DFT results

PET-OMat-S (machine-learned potential) run on Hf5Mo4 (P-3m1, #164) (remark: without LO-TO splitting) finished: highest optical phonon frequency at Γ = 207 1/cm
HSE06 run on HgS4Zn3 (R3m, #160) finished: calculated VBM–CBM gap = 1.95 eV